First-principles data

At the PBEsol level, ScTaN2O (Pmc21) shows a formation energy of -1.9 eV/atom. At the CHGNet 0.3.0 (machine-learned potential) level, RbO₂Cl (Cmcm, No. 63) (+1.8% shear strain between [001] and [100]) shows an energy relative to the unstrained cell of 0.177 meV/atom and a shear stress of 0.142 GPa. According to PBEsol, Y₂Ni₂Al (Immm, No. 71) has a volume of 18 Å³/atom. According to revTPSS, RbCdIrH6 (F-43m) has a formation energy of 0.0 eV/atom.